First-principles data

Al(CH3)2Cl adsorbed on Al-terminated γ-TiAl(110) precovered with 3.7 CH3CH(CH3)O per nm², 1.37 nm² cell by rev-vdW-DF2 (remark: this method missed its lab check on clean surfaces; an adsorbed state may be short-lived; the search may have missed a lower arrangement of the layer; it binds differently on the clean surface) => coverage-induced change in adsorption energy from the clean surface (positive if weaker) 0.83 eV
IrCp(CO)2 adsorbed on Ir(211) precovered with 1.6 (Cp) per nm², surface cell area 1.82 nm² by r2SCAN+rVV10//rev-vdW-DF2 (remark: the same calculation in rev-vdW-DF2 missed its lab check on clean surfaces; an adsorbate's ring lies on the surface, and has nearly left its metal; a pose with a barely broken bond is lower; an adsorbed state may be short-lived; it may split as it lands) => coverage-induced change in adsorption energy from the clean surface (positive if weaker) 0.35 eV
Al(CH3)2Cl(ads) on Al3Ti(110) (Al-term., 3.6 N(CH3)2/nm² preadsorbed), surface cell area 1.4 nm² by r2SCAN+rVV10//rev-vdW-DF2 (remark: the same calculation in rev-vdW-DF2 missed its lab check on clean surfaces; an adsorbed state may be short-lived; an adsorbate has partly split; it binds differently on the clean surface) => coverage-induced change in adsorption energy from the clean surface (positive if weaker) 0.50 eV
RhCl(CO)2(ads) on O-precovered Rh(211) with an O areal density of 7.5 × 10^14 cm⁻², surface cell area 1.07 nm² by rev-vdW-DF2 (remark: this method missed its lab check on clean surfaces; the layer rearranges into a higher form than its reference, and a lower one may exist; an adsorbed state may be short-lived; it may split as it lands) => coverage-induced change in adsorption energy from the clean surface (positive if weaker) 1.54 eV
SiH3SiH2SiH2 adsorbed on Si-terminated CoSi2(111) precovered with 3.4 (EtCp) per nm², surface cell area 1.49 nm² by optB88-vdW//rev-vdW-DF2 (remark: the same calculation in rev-vdW-DF2 missed its lab check on clean surfaces; a pose with a barely broken bond is lower; an adsorbed state may be short-lived; the layer has a lower arrangement that the search missed; the clean surface was searched harder than the layer; the clean surface's cell may differ in width) => coverage-induced change in adsorption energy from the clean surface (positive if weaker) 1.28 eV
SiCl4 adsorbed on the Ni/Si-terminated (111) surface of NiSi precovered with 1.9 dmap per nm², 1.54 nm² cell, dmap: 1-dimethylamino-2-propoxide by optB88-vdW//rev-vdW-DF2 (remark: the same calculation in rev-vdW-DF2 missed its lab check on clean surfaces; the layer has a lower arrangement that the search missed; the clean surface's cell may differ in width) => coverage-induced change in adsorption energy from the clean surface (positive if weaker) -0.12 eV
HCOO adsorbate on Ru(0001) with a preadsorbed chd density of 1.9 nm⁻², 1.59 nm² cell, chd: 1,3-cyclohexadiene by r2SCAN+rVV10//rev-vdW-DF2 (remark: the same calculation in rev-vdW-DF2 missed its lab check on clean surfaces; the clean surface's cell may differ in width) => coverage-induced change in adsorption energy from the clean surface (positive if weaker) -0.11 eV
N2 adsorbate on the Mo(110) slab with a pre-existing adlayer of 2.3 Cp rings/nm², surface cell area 1.75 nm² by optB88-vdW//rev-vdW-DF2 (remark: the same calculation in rev-vdW-DF2 missed its lab check on clean surfaces; the clean surface's cell may differ in width) => coverage-induced change in adsorption energy from the clean surface (positive if weaker) -0.02 eV
Ni(Me-amd)2 adsorbed on Al/Ni-terminated NiAl(110) precovered with 5.5 C2H5 per nm², 1.64 nm² cell, Me-amd: N,N'-dimethylacetamidinate by rev-vdW-DF2 (remark: this method missed its lab check on clean surfaces; the layer rearranges into a lower form than its reference; it binds differently on the clean surface) => coverage-induced change in adsorption energy from the clean surface (positive if weaker) 2.55 eV
atomic H on Al-terminated RuAl(100) with 13.6 H per nm² preadsorbed, surface cell area 1.61 nm² by RPBE//rev-vdW-DF2 (remark: the same calculation in rev-vdW-DF2 missed its lab check on clean surfaces; the clean surface's cell may differ in width) => coverage-induced change in adsorption energy from the clean surface (positive if weaker) 0.02 eV
SiH2Cl2 on Si-terminated IrSi(011) (cell axes b < a < c) pre-covered with 10.2 F/nm², surface cell area 1.57 nm² by optB88-vdW//rev-vdW-DF2 (remark: the same calculation in rev-vdW-DF2 missed its lab check on clean surfaces; the surface itself rearranges; the layer rearranges into a lower form than its reference; an adsorbed state may be short-lived; it may split as it lands; the layer has a lower arrangement that the search missed; the search may have missed a lower arrangement of the layer; may include a further rebuilding of the surface; it binds differently on the clean surface) => coverage-induced change in adsorption energy from the clean surface (positive if weaker) 0.30 eV
adsorbed SiH3CH3 on Si-terminated NbSi2(10-12) carrying 5.2 pre-adsorbed I per nm², surface cell area 1.53 nm² by RPBE//rev-vdW-DF2 (remark: the same calculation in rev-vdW-DF2 missed its lab check on clean surfaces; the surface itself rearranges; an adsorbed state may be short-lived; it binds differently on the clean surface) => coverage-induced change in adsorption energy from the clean surface (positive if weaker) 0.35 eV